Calculated properties

ErHg2 intermetallic (P6/mmm)
functional: r2SCAN
ratio of absorption cross-section to particle volume for a small sphere suspended in water at wavelengths of 400 to 700 nm: 19 μm²/μm³
ratio of absorption cross-section to particle volume for a small sphere suspended in water at wavelengths of 700 to 1350 nm: 5.7 μm²/μm³